Crystal, Symmetry, System, Method, Result
Ga₃AlN₃P, P3m1, -, LAK, electronic density of states near the Fermi level (within about 0.4 eV) 0.046 states/eV per atom
LiOH, P4/nmm, "2D form, 2 layers", r2SCAN+D3(BJ), ionization potential (IP) 5.31 eV